DFT results

Task: estimate the r2SCAN+rVV10 result for GaMe3 adsorbed on GaAs(100)-(2×2), ending in As-S pairs (coverage 0.78 per nm², reacted: split into GaC2H6 (on As and S) and CH3 (on As), 1 Ga-C bond opened) (remark: not checked against measurements; other products may be lower).
Answer: reactive adsorption energy from the gas (negative if exothermic) -2.17 eV

Task: estimate the r2SCAN+rVV10 result for SF6 adsorbed on the clean β-Si3N4(0001) surface (coverage 0.67 per nm², reacted: split into SF2 (on N) and 4 × F (on Si), 4 S-F bonds opened) (remark: not checked against measurements; the surface is metastable, as it has a lower form; other products may be lower).
Answer: reactive adsorption energy from the gas (negative if exothermic) -13.29 eV